First-principles data

Compound & Space group & System & Theory & Remark & ⁶⁹Ga isotropic hyperfine coupling [MHz] & Axial hyperfine coupling constant b of ⁶⁹Ga (with A∥ = a + 2b) [MHz] \\
\hline
wurtzite GaN & P6_3mc & manganese-fluorine pair (Mn(Ga)–F(i)), charge 0, spin 3/2, about Cs symmetry, nucleus: Ga with 4 N at 1.94 to 1.98 Å, 3.22 Å from the atom with the most spin & r2SCAN on HSE06 geometries & the isotropic part lacks core polarization; in a test radical the isotropic part was over 25% off the all-electron value & 27.9 & 2.02 \\